First-principles data

an O vacancy with added NH near the interface of nitrided SiO2 on the polar faces of 4H-SiC, 0.9 Å into the amorphous SiO2 from interface 1, the Si face, (0001), of 4H-SiC against nitrided SiO2 by HSE (remark: one site in one model; the passivant doesn't stay bonded at the defect) → spin-only total magnetic moment of the supercell, charge state -1 1 μ_B, Hirshfeld spin on the main spin-bearing atom, Si, q = -1 0.51 μ_B